Within ωB97M-V/C-PCM//B3LYP-D4, the aqueous cleavage of the Si-C bond of SiF3-CH2F (a cluster model of a low-k film, as made or after a plasma) by HF (3 further explicit waters, etchant at 1 mol/L, associative path) (remark: this method missed its lab check; the change with temperature is unreliable) is found to have a log10 k (Eyring, per bond, k in s⁻¹, 80 °C, 1 M etchant) of -8.5.
the aqueous cleavage of the Si-O bond of Si(OH)2F-OSi(OH)3 (a cluster model of SiO2) by HF (6 further explicit waters, etchant at 1 mol/L, associative path) was studied in r²SCAN-D4/SMD//B3LYP-D4 (remark: this method missed its lab check; the change with temperature is unreliable), where its log10 k (Eyring, per bond, k in s⁻¹, 80 °C, 1 M etchant) equals 7.1.
the aqueous oxidation of the Si-Ge bond of SiH(GeH3)(OH)-GeH3 (a cluster model of SiGe) by H2O2 with HF (3 further explicit waters, etchant at 1 mol/L, its parts already together, multistep oxidation) was studied in PBE0-D3(BJ)/SMD//B3LYP-D4 (remark: this method missed its lab check; the change with temperature is unreliable; ωB97M-V's barriers for Ge and SiGe are far above those from measured etch rates), where its log10 of the Eyring rate constant per bond (s⁻¹) at 80 °C and 1 M preassociated etchant equals 0.0.
Within LC-ωPBE-D3(BJ)/SMD//B3LYP-D4, the aqueous cleavage of the Ti-O bond of Ti(OH)3-OTi(OH)3 (a cluster model of TiO2) by water (3 further explicit waters, in pure water, hydrolysis) (remark: this method missed its lab check; the change with temperature is unreliable; the metal has fewer neighbors than in many solids, so may react far more easily than its film; the metal may hold too few waters; ωB97M-V's barriers on metals are below measured ones; forms with a further bridge, which can be much lower, were left out) is found to have a log10 of the pseudo-first-order Eyring rate constant per bond in s⁻¹ at 80 °C in pure water of 5.3 and a log10 of the pseudo-first-order Eyring rate constant per bond in s⁻¹ at 160 °C in pure water of 4.7.
Si-O bond breaking by HF2⁻(aq) in SiO2 modeled as a SiF3-OSi(OH)F2 cluster (explicit solvation by 3 further H2O, 1 mol dm⁻³ etchant, by an associative mechanism) was studied in r²SCAN-D4/SMD//B3LYP-D4 (remark: this method missed its lab check; the change with temperature is unreliable), where its log10 k (Eyring, per bond, k in s⁻¹, 80 °C, 1 M etchant) equals 8.8.
Within ωB97M-V/C-PCM//B3LYP-D4, the Si-Si oxidation step for Si in NH3/H2O2/H2O solution (cluster model: Si(SiH3)3-SiH3) (1 mol dm⁻³ preassociated etchant, 3 further water molecules treated explicitly, oxidation in more than one elementary step) (remark: this method missed its lab check; the change with temperature is unreliable) is found to have a log10 of the Eyring rate constant per bond (s⁻¹) at 80 °C and 1 M preassociated etchant of -0.7.
the aqueous cleavage of the Si-O bond of SiF3-OSi(OH)3 (a cluster model of SiO2) by water (2 further explicit waters, in pure water, associative path) was studied in ωB97M-V/C-PCM//B3LYP-D4 (remark: this method missed its lab check; the change with temperature is unreliable), where its log10 of the pseudo-first-order Eyring rate constant per bond in s⁻¹ at 80 °C in pure water equals 5.9 and its log10 of the pseudo-first-order Eyring rate constant per bond in s⁻¹ at 160 °C in pure water equals 5.3.
NH3-facilitated water attack on cluster-modeled ZrO2 (Zr(OH)3-OZr(OH)3) with Zr-O bond rupture in an aqueous medium (3 additional explicit water molecules, 1 M etchant, hydrolysis) was studied in ωB97M-V/SMD//B3LYP-D4 (remark: this method missed its lab check; rough, as its top isn't a saddle; the metal has fewer neighbors than in many solids, so may react far more easily than its film; the metal may hold too few waters; ωB97M-V's barriers on metals are below measured ones; forms with a further bridge, which can be much lower, were left out), where its log10 k (Eyring, per bond, k in s⁻¹, 25 °C, 1 M etchant) equals 4.6.